Formula  Space group  System  Theory  Remark  Result
CoMoTi  Ima2  (0 1 0) face, slab thickness = 11.7 Å  RPBE  doubtful: it includes the strain energy of another functional's geometry  specific surface energy 2.36 J/m2
GaAlCu$_2$S$_4$  I$\bar{4}$  neutral copper-site vacancy (site 2 of 2), periodic cell with 32 atoms  DFT (r2SCAN)  -  average outward displacement of the defect's nearest neighbors -0.055 Å; displacement d$_{max}$ of the most displaced host atom 0.077 Å
Mg4SiGe  R-3m  (11-20) surface, 11.2 Å film  hybrid DFT (HSE06)  -  calculated band-gap energy 0.62 eV
Sn$_3$La$_5$  P6$_3$/mcm  neutral lanthanum-site vacancy (15-fold site), periodic cell with 32 atoms  DFT (r2SCAN)  -  near-Fermi-level density of states (DOS, window half-width ≈ 0.4 eV) 0.890 states/eV per atom
NiAuAg6In4  Cm  -  DFT (r2SCAN)  -  E$_f$ -0.04 eV per atom
Hg$_2$SSe  P3m1  (11$\bar{2}$0) face, slab thickness = 8.7 Å  HSEsol  -  IP 6.25 eV
Mn$_3$As$_2$  C2/m  (0 1 0) face, slab thickness = 3.5 Å  DFT-PBEsol  -  specific surface energy 1.31 J/m2
Fe2Co5  C2/m  (100) surface, 3.9 Å film  DFT-PBE  -  near-Fermi-level density of states (DOS, window half-width ≈ 0.2 eV) 1.484 states/eV per atom; spin polarisation of the electronic states near the Fermi level -74.20 %; largest local magnetic moment (spin contribution) 2.831 μB
Al$_3$Zr  C2/m  neutral interstitial boron, periodic cell with 32 atoms  DFT (LDA)  -  near-Fermi-level density of states (DOS, window half-width ≈ 0.4 eV) 0.310 states/eV per atom
Ni$_2$Fe  I4/mmm  -  EAM (force field)  -  Hill-averaged shear modulus G$_H$ 64.84 GPa; VRH-averaged elastic modulus E 170.5 GPa; c$_{11}$ 273.8 GPa; c$_{12}$ 51.75 GPa; c$_{13}$ 136.8 GPa; c$_{33}$ 181.2 GPa
Hf$_3$CN$_2$  P2$_1$/m  -  PET-OMat-S (machine-learned potential)  -  volume per atom 12.0 Å³ per atom
Pt$_4$SeS$_7$  P3m1  free-standing 2D crystal, thickness of 3 layers  DFT (r2SCAN)  doubtful  IP 5.72 eV
wolframite-type TaScO$_4$  -  -  DFT (LDA)  -  E$_f$ -3.59 eV per atom
lautite (CuAsS)  -  (1 0 0) face, slab thickness = 16.9 Å  DFT (LDA)  -  IP 4.56 eV
SiO2  P1  neutral O vacancy (site 3 of 8), 24-atom cell, O-rich  DFT-PBE  doubtful: it includes the strain energy of another functional's geometry  defect formation enthalpy ΔH$_f$ 5.38 eV
SnSSe  I41md  neutral H interstitial, 24-atom cell, from the pure elements  r²SCAN+D3(BJ)  doubtful: it includes the strain energy of another functional's geometry  defect formation enthalpy ΔH$_f$ 0.57 eV